First-principles data

compound	space group	case	theory	result
Pb$_3$Ge$_2$Si	P3m1, no. 156	0.5 GPa	DFT-LDA	density of states within about 0.2 eV of the Fermi level 0.084 states/eV per atom
GeGa$_2$Te$_4$	-	2D slab	GGA-PBEsol	work function 4.94 eV